Formula & System & Method & Remark & Molecular adsorption energy (negative if bound) [eV] \\
\hline
amorphous SiO2 surface bearing 4.1 OH groups per nm² & Mo(CO)6 adsorbed on a full inhibitor layer of butyltrihydroxysilane (bound by Si(nBu)(OH)3 + H* → SiC4H11O2* + H2O; 2.8 per nm²), 1.45 nm² cell & optB88-vdW//r2SCAN+rVV10 & not checked against measurements; one patch of a glass that a learned potential made; the slab has a lower form & -0.91 \\